DFT results

Q: What does rev-vdW-DF2 give for rhombohedral InGe₂Te₄ (R-3m)?
A: The total magnetic moment per atom is 0.00 μB per atom.

Task: estimate the r2SCAN+rVV10 result for a (110)-oriented trirutile-type MgTa₂O₆ surface.
Answer: surface energy per unit area 1.27 J/m²